r2SCAN+rVV10 run on bare, unpassivated (1̄11) surface of the monoclinic polymorph of ZrO₂, surface Zr atom (bonded to 6 O, and to O of the adsorbate; 0.8 Å below the adsorbate-free surface's top heavy atom; one of 2 alike) beside intact adsorbed HCOOH, surface coverage 0.75 nm⁻² (remark: at best metastable, as a reacted form is lower) finished: smallest bonded Zr–O distance = 1.99 Å, longest Zr–O bond length = 2.50 Å, Zr–O bond length to the adsorbate = 2.29 Å